{"formula": "amorphous InGaZnO4 (cooled at 270 K/ps)", "case": "In atom (neighbours O at 2.10, 2.16, 2.22, 2.23, 2.24 and 2.27 Å; nearest metal Zn at 3.10 Å; 5.0 Å from the defect) at an O vacancy (charge +1; the missing O was bonded to 2 In, 1 Ga and 1 Zn; nearest metals Ga at 1.9 Å, Zn at 2.0 Å, In at 2.2 Å, In at 2.3 Å and Ga at 3.7 Å)", "xc": "DFT (r2SCAN)", "remark": "a learned potential made the glass; it may ionize in a larger cell; this form is never the stable one in HSE06", "atomic s spin population ρ_s in the PAW sphere [electrons]": 0.008, "p component of the local spin magnetization in the PAW sphere [electrons]": 0.003, "d-orbital spin population in the atom's PAW sphere [electrons]": 0.001}